With DD-r2SCAN, we obtain for Sr substituting for Hf (Sr<sub>Hf</sub>) in o-HfO<sub>2</sub> (Pca2<sub>1</sub>) (total magnetization (μB): 0 for q = 0, 1 for q = -1) (remark: a lower electronic state was found; one charge is never the lowest (negative U); from an extrapolated curve; such values missed their lab check) a relaxation energy in charge state -1, from the equilibrium geometry of charge state 0 of 4.43 eV and an electron–phonon coupling strength (Huang–Rhys factor) in charge state -1, from the geometry of charge state 0 of 170. Calculations on Sc substituting for Y (Sc<sub>Y</sub>) in cubic Y<sub>2</sub>O<sub>3</sub> (Ia-3) (6-coordinate Y site, mean Y–O bond length 2.28 Å, spin-only moments 1 μB (charge +1) and 0 μB (charge 0)) with HSE06 (remark: from an extrapolated curve; such values missed their lab check) yield a relaxation energy in charge state +1, from the equilibrium geometry of charge state 0 of 1.00 eV and an electron–phonon coupling strength (Huang–Rhys factor) in charge state +1, from the geometry of charge state 0 of 28.